First-principles data

With GFN1-xTB (tight binding), we obtain for ordered Sn0.25Si0.75C (P-43m) (-1.6% [111] uniaxial strain) an electron effective mass of 0.52 m_e.

Calculations on copper gallium sulfide (Ama2) with SevenNet-0+D3(BJ) (machine-learned potential) yield a G_VRH of 22.56 GPa, a Hill-averaged Young's modulus of 61.37 GPa, a Γ-point frequency of the computational cell's topmost phonon branch of 381.3 cm⁻¹, an energy difference ΔE with respect to the I-42d ordered configuration of 41.29 meV per atom, a Hill-averaged Poisson ratio of 0.360 and a longitudinal sound speed in the polycrystalline material of 4.818 km/s.

With PBE, we obtain for Ti2MoFe (P2/m) an atomic volume of 14.6 Å³ per atom.

Calculations on TiTaAl2 (C2/m) (-1.5% [010] uniaxial strain) with r²SCAN yield an atomic volume of 16.2 Å³ per atom.

With PBE, we obtain for TaW2 (I4/mmm) a mass density of 18.16 g/cm3, an avg. NN distance rNN of 2.768 Å, an a-axis lattice constant of 3.214 Å, a c lattice constant of 9.710 Å and an avg. NN distance at the W site (10 neighbors) of 2.865 Å.

With LDA, we obtain for W3Ge2Si4 (Cm) (+0.75% biaxial strain in the (100) plane) (remark: doubtful) a N(E) within ~0.2 eV of EF of 0.126 states/eV per atom.

With r²SCAN, we obtain for Cu2InGaO4 (C2/m) a lowest q = 0 optical phonon frequency ν_opt (minus sign if imaginary) of 97.43 cm⁻¹.

Calculations on ε-FeSi-type nickel monosilicide with PBEsol yield a lowest q = 0 optical phonon frequency ν_opt (minus sign if imaginary) of 117.0 cm⁻¹.

With PBE, we obtain for K2SnBr6 (P21/c) a relative energy vs. the Fm-3m polymorph of -18.34 meV per atom.

With PBEsol, we obtain for ordered In0.75Ga0.25 (Cmmm) (P = 4 GPa) (remark: without LO-TO splitting) a highest-frequency Γ mode without LO–TO splitting of 146 cm⁻¹.

Calculations on an ultrathin sheet of Ga3As2N (with the lattice vectors of Ga3P2N) with PBEsol yield a VBM depth below vacuum of 4.68 eV.

With PBEsol, we obtain for strontium aluminum niobate (P4/mmm) (-3% (100) biaxial strain, out-of-plane dimension fixed) (remark: doubtful) an electron effective mass of 0.39 m_e.

With r²SCAN, we obtain for La2TiCoO6 (Fm-3m) (P = 16 GPa) a net magnetic moment μ of 0.10 Bohr magnetons per atom.

In the lab, unstrained PtS (P42/mmc) shows an optical gap of 0.8 eV (298 K). With PBE0@PBE, we obtain for platinum(II) sulfide (P4_2/mmc) (-0.75% biaxial strain parallel to (001)) a calculated E_gap of 2.25 eV.

Calculations on PbHgSSe (R3m) with PBEsol yield a mass density of 6.896 g/cm3, an avg. NN distance rNN of 2.672 Å, an a-axis lattice constant of 4.219 Å, a c lattice constant of 24.32 Å and an avg. NN distance at the Pb site (4 neighbors) of 2.929 Å.

Calculations on a sheet of Nb2W2MoS10 with r²SCAN yield an a-axis lattice constant of 3.264 Å, a lattice parameter b of 28.28 Å, an avg. NN distance rNN of 2.416 Å and a separation of the outermost nuclei along the surface normal of 3.115 Å.